DFT results

1. InBiSb$_{6}$Te$_{12}$ (space group Pm, monoclinic): HSEsol (remark: doubtful: it includes the strain energy of another functional's geometry) energy of mixing from BiSb3Te6 and InSb3Te6 in the R3m structure 2.060 meV/atom